Simulation summary

crystal & case & functional & remark & D_0 [eV] \\
\hline
gas-phase bond fission of GaH2(NH2) yielding GaH(NH2) + H & - & CCSD(T)//ωB97X-D3(BJ) & not checked against measurements & 3.51 \\
gas-phase dissociation Mo(CO)(CNMe) → Mo(CNMe) + CO & CNMe: methyl isocyanide & B2GP-PLYP-D3(BJ)//ωB97X-D3(BJ) & not checked against measurements; a ground state's spin is unsure; spin-contaminated & 1.93 \\
homolytic cleavage of the Si–S bond in gaseous SiS & - & ωB97M-V//ωB97X-D3(BJ) & not checked against measurements & 6.39 \\
gas-phase dissociation Zr(NCO)(OMe)3 → Zr(OMe)3 + NCO & - & PBE0-D3(BJ)//ωB97X-D3(BJ) & not checked against measurements & 5.18 \\